DFT results

The etch step *MoO2 + *Cl → MoO2Cl(g) (the Mo is an adatom, and takes Cl from the terrace) on Mo(110) with 5.4 Cl per nm² on its terrace (1.12 nm² cell) was studied in RPBE//r2SCAN+rVV10 (remark: not checked against measurements; the initial surface has a lower form; the product is barely a minimum), where its E_rxn to the adsorbed product state equals 0.19 eV.
Within optB88-vdW//rev-vdW-DF2, the reaction Ru(hfac)* + H* → Ru* + Hhfac* on Ru(0001) (Hhfac: hexafluoroacetylacetone (enol), hfac: hexafluoroacetylacetonate) (remark: this method puts whole depositions too far uphill) is found to have a reaction energy relative to isolated adsorbed species, without coadsorbate interactions of 0.31 eV.